Computed values

## cubic K2SiF6 in Fm-3m, (110) surface, 5.7 Å film
DFT-r2SCAN results
electron affinity χ: 0.81 eV

## Ga3BAs4 in P-43m
HSE06@PBE results
calculated widest gap in the density of states around EF: 1.086 eV
calculated E_gap (HOMO-LUMO): 1.086 eV